Computed values

1. Y substituting for Hf at the (-111) twin boundary in monoclinic HfO2, charge -1, one solute atom per 1.32 nm²: hybrid DFT (HSE06) (remark: not checked against measurements; no finite-size charge correction; the two grains differ in potential) segregation energy from a substitutional site in bulk HfO2 (negative if bound) (most stable site) -0.68 eV